Computed values

compound  case  theory  remark  0 K thermochemical limit for the reaction [eV]
the gas-phase dissociative electron attachment e⁻ + InCl(OiPr) → In(OiPr) + Cl⁻  -  B2GP-PLYP-D3(BJ)//ωB97X-D3(BJ)  not checked against measurements  -1.56
dissociative attachment process e + TaCl4 → Cl + TaCl3⁻ in the gas phase  -  B2GP-PLYP-D3(BJ)//ωB97X-D3(BJ)  not checked against measurements; a ground state's spin is unsure  3.15
Cl⁻ production by DEA to gas-phase VOCl with VO as the neutral fragment  -  B2GP-PLYP-D3(BJ)//ωB97X-D3(BJ)  not checked against measurements  0.92
H⁻ production by DEA to gas-phase MoO2HCl with MoO2Cl as the neutral fragment  -  r2SCAN-D4//ωB97X-D3(BJ)  not checked against measurements  2.29
gas-phase electron-impact dissociative ionization Fe(CO)3(PH3) + e⁻ → PH3⁺ + Fe(CO)3 + 2e⁻  -  ωB97M-V//ωB97X-D3(BJ)  not checked against measurements; a ground state's spin is unsure  11.00
gas-phase dissociative ionization e⁻ + TaMeCl2 → TaCl2⁺ + CH3 + 2 e⁻  -  ωB97M-V//ωB97X-D3(BJ)  not checked against measurements; a ground state's spin is unsure  10.83
gas-phase dissociative electron attachment e⁻ + AlH2(OSiMe3) → AlH(OSiMe3) + H⁻  -  r2SCAN-D4//ωB97X-D3(BJ)  not checked against measurements  2.71
the gas-phase dissociative ionization e⁻ + YCl2(OiPr) → YCl(OiPr) + Cl⁺ + 2 e⁻  -  B2GP-PLYP-D3(BJ)//ωB97X-D3(BJ)  not checked against measurements  18.12
the gas-phase dissociative electron attachment e⁻ + WO2(OH) → WO(OH)⁻ + O  -  CCSD(T)//ωB97X-D3(BJ)  not checked against measurements; a ground state's spin is unsure  5.73
ion-pair production in the gas phase (e + MoCl3I → MoCl3⁺ + I⁻ + e)  -  r2SCAN-D4//ωB97X-D3(BJ)  not checked against measurements  8.15
EI fragmentation of gaseous Nb(NH2) to Nb⁺ (Nb(NH2) + e⁻ → Nb⁺ + NH2 + 2e⁻)  -  r2SCAN-D4//ωB97X-D3(BJ)  not checked against measurements; an atom's spin-orbit lowering may be too small  10.83
gas-phase electron-impact dissociative ionization ZrF4(C2H4) + e⁻ → C2H4⁺ + ZrF4 + 2e⁻  -  ωB97M-V//ωB97X-D3(BJ)  not checked against measurements  10.56
process GeH2I(g) + e⁻ → GeHI(g) + H⁺(g) + 2e⁻  -  PBE0-D3(BJ)//ωB97X-D3(BJ)  not checked against measurements  15.58
gas-phase dissociative electron attachment e⁻ + Hf(CH2SiMe3)Cl3 → Hf(CH2SiMe3)Cl2 + Cl⁻  -  r2SCAN-D4//ωB97X-D3(BJ)  not checked against measurements  1.83
gas-phase dissociative ionization e⁻ + GaMe → Ga⁺ + CH3 + 2 e⁻  -  PBE0-D3(BJ)//ωB97X-D3(BJ)  not checked against measurements  8.64
Co⁻ formation from gaseous Co(O2CH) by electron attachment with loss of neutral O2CH  -  ωB97M-V//ωB97X-D3(BJ)  not checked against measurements  3.19
gas-phase dissociative ionization e⁻ + GeH2(NMe2) → GeH(NMe2)⁺ + H + 2 e⁻  -  CCSD(T)//ωB97X-D3(BJ)  not checked against measurements  9.98
dissociative attachment process e + CBrI3 → I + CBrI2⁻ in the gas phase  -  ωB97M-V//ωB97X-D3(BJ)  not checked against measurements  -0.78
the gas-phase dissociative ionization e⁻ + W(CO)(NH3) → W(CO) + NH3⁺ + 2 e⁻  -  B2GP-PLYP-D3(BJ)//ωB97X-D3(BJ)  not checked against measurements; a ground state's spin is unsure  11.62
the gas-phase ion-pair formation e⁻ + Si(GeH3)(OMe)3 → Si(GeH3)(OMe)2⁺ + OCH3⁻ + e⁻  -  B2GP-PLYP-D3(BJ)//ωB97X-D3(BJ)  not checked against measurements  9.43
gas-phase ion-pair formation e⁻ + HfCp(OMe) → HfCp⁺ + OCH3⁻ + e⁻  -  r2SCAN-D4//ωB97X-D3(BJ)  not checked against measurements; a ground state's spin is unsure  9.66
gas-phase dissociative electron attachment e⁻ + InH3(NHMe2) → InH3⁻ + HNMe2  -  PBE0-D3(BJ)//ωB97X-D3(BJ)  not checked against measurements  0.30
the gas-phase dissociative electron attachment e⁻ + AcOtBu → (CH3)3COCO + CH3⁻  parent molecule: tert-butyl acetate  r2SCAN-D4//ωB97X-D3(BJ)  not checked against measurements  3.73
the gas-phase dissociative electron attachment e⁻ + MgCl(OiPr) → MgCl + OiPr⁻  -  ωB97M-V//ωB97X-D3(BJ)  not checked against measurements  2.39
gas-phase dissociative electron attachment e⁻ + SiEt3 → SiEt2⁻ + C2H5  -  PBE0-D3(BJ)//ωB97X-D3(BJ)  not checked against measurements  1.97
gas-phase dissociative electron attachment e⁻ + TaMeCl → TaMe⁻ + Cl  -  B2GP-PLYP-D3(BJ)//ωB97X-D3(BJ)  not checked against measurements; a ground state's spin is unsure  4.35
gas-phase DEA channel CoCl(NH2) + e⁻ → CoCl + NH2⁻  -  B2GP-PLYP-D3(BJ)//ωB97X-D3(BJ)  not checked against measurements; an electronic state is unsure; spin-contaminated  3.10
the gas-phase dissociative ionization e⁻ + CHFBr2 → CFBr2⁺ + H + 2 e⁻  -  ωB97M-V//ωB97X-D3(BJ)  -  12.04
gas-phase dissociative ionization e⁻ + Hf(SiMe3)(OMe)3 → Hf(SiMe3)(OMe)2 + OCH3⁺ (rearranged) + 2 e⁻  -  B2GP-PLYP-D3(BJ)//ωB97X-D3(BJ)  not checked against measurements  12.77
dissociative attachment process e + InH2Cl → H + InHCl⁻ in the gas phase  -  B2GP-PLYP-D3(BJ)//ωB97X-D3(BJ)  not checked against measurements  0.65
gas-phase dissociative electron attachment e⁻ + Mo(EtCp)(CO)2(NO) → Mo(EtCp)(CO)2 + NO⁻  -  PBE0-D3(BJ)//ωB97X-D3(BJ)  not checked against measurements  3.25
dissociative electron attachment to gas-phase MgH(vinyl) yielding C2H3⁻ and neutral MgH  -  r2SCAN-D4//ωB97X-D3(BJ)  not checked against measurements  2.30